Crystal & Space group & System & Method & Result \\
\hline
trinickel aluminide (Ni$_3$Al) & Pmmn & (100) surface plane, slab thickness = 6.1 Å & DFT-r2SCAN & work function φ 5.00 eV \\
Nb$_2$VCN$_2$ & P3m1 & S incorporated on the C sublattice (S$_\text{C}$) (6-fold site), 1 in every 8 substituted & DFT-PBEsol & substitutional energy 1.25 eV \\